ordered YCl1.5I1.5 [P-6]; SG4; one-third of the trace of the high-frequency dielectric tensor: 4.940; zero-frequency electronic refractive index (directional average): 2.223; signed birefringence (nε − nω): 0.173
Ba2SrTe3 [P-3m1]; rev-vdW-DF2; computed band-gap energy: 1.49 eV
RhPt5 [Cmmm], (010)-plane biaxial strain: +1.5%; HSE; electronic density of states near the Fermi level (within about 0.2 eV): 1.350 states/eV per atom; E_strained − E_unstrained: 5.697 meV per atom; mean in-plane stress (negative in compression): 3.380 GPa
Ir2NiSi6 [P-3m1]; GGA-PBEsol; bulk modulus B0: 182 GPa